Calculated properties

hexagonal ordered Ta0.5Nb0.5WS2Se2 [P-6m2] by PET-OMat-S (machine-learned potential) (remark: doubtful: it includes the strain energy of another functional's geometry) -> excess enthalpy over a mechanical mixture of P-6m2 NbWS2Se2 and P-6m2 TaWS2Se2 0.031 meV/atom